Simulation summary

Compound	Space group	Theory	Remark	Result
Mn4ZnInC2	P-6m2	r2SCAN	-	bulk resistivity times mean free path along the axis where the product is largest 29.7 ×10⁻¹⁶ Ω m²
C₂₁H₁₄IN	No. 2	r2SCAN+rVV10	-	d_NN(C–H) 1.08 Å; d_NN(C–N) 1.16 Å; shortest C–C distance 1.37 Å; d_NN(C–I) 2.09 Å
La₄Bi₂N₂Se	No. 12	r2SCAN+rVV10	-	unscreened free-carrier plasma energy ħω_p 2.02 eV; minimum unscreened plasma energy over polarizations 0.70 eV; energy of the lowest-lying plasmon 11.94 eV; solar absorptivity of the opaque material 70 %; daylight transmission at 10 nm thickness 52 %; width of the hyperbolic region 0.39 eV
Ti₃PtAl₂N	No. 227	r2SCAN	metallic, and in good metals electrons carry most of the heat	B/G ratio 1.52; longitudinal speed of sound 7.05 km s⁻¹; shear wave velocity 4.17 km s⁻¹; Debye-averaged speed of sound 4.62 km s⁻¹; Debye temperature θ_D 576 K; minimal lattice thermal conductivity (k_min) 1.5 W m⁻¹ K⁻¹
Cu₂HgGeSe₂S₂	No. 42	r2SCAN with spin–orbit coupling	-	valence-band spin splitting 37 meV; CB spin splitting 16 meV; SOC-induced spin-splitting parameter α (conduction band) 0.73 eV Å
LaPd2Pt3	P6/mmm	r2SCAN	-	reflectivity (450 nm) 58 %; reflectivity (550 nm) 62 %; reflectivity (633 nm) 63 %; reflectivity (650 nm) 63 %
Sn2SbTe4	Cmmm	r2SCAN+rVV10	-	D(E_F) 0.54 per eV per atom
Ni₁₂IrPt₃	No. 123	r2SCAN	-	magnitude of m_s(Ni) with SOC 0.94 μB; magnitude of m_s(Ir) with SOC 0.83 μB; magnitude of m_s(Pt) with SOC 0.36 μB; total spin moment (SOC included) 12.38 μB per formula unit
Pt₈Zn	No. 139	r2SCAN	-	volume per atom 15.1 Å³ per atom
LiCu₃MnSe₄	No. 215	r2SCAN	-	reflectivity (450 nm) 25 %; reflectivity (550 nm) 19 %; reflectivity (633 nm) 14 %; reflectivity (650 nm) 13 %
ScHfRu	No. 38	r2SCAN	-	mean Bader atomic volume of scandium 11.7 Å3; mean Bader atomic volume of hafnium 19.0 Å3; mean Bader atomic volume of ruthenium 25.5 Å3
RbMnSbTe₃	No. 11	r2SCAN+rVV10	-	electron occupation of the 5p subshell per antimony atom 2.6; electron occupation of the 5s subshell per tellurium atom 1.8; band center ε_5s − E_VBM of occupied Te states -10.65 eV; electron occupation of the 5p subshell per tellurium atom 4.7; band center ε_5p − E_VBM of occupied Te states -2.05 eV
CuAlOTe	No. 129	HSE06	-	calculated electronic band gap 0.00 eV
Rb₄KCuSb₂	No. 166	HSE06	-	calculated electronic band gap 1.34 eV
LaAuIn₃	No. 107	r2SCAN	-	mean Bader atomic volume of lanthanum 25.5 Å3; mean Bader atomic volume of gold 28.0 Å3; mean Bader atomic volume of indium 24.6 Å3
Sc₆FeSn₂	No. 189	r2SCAN	-	site-projected magnetic moment of Fe -2.55 μB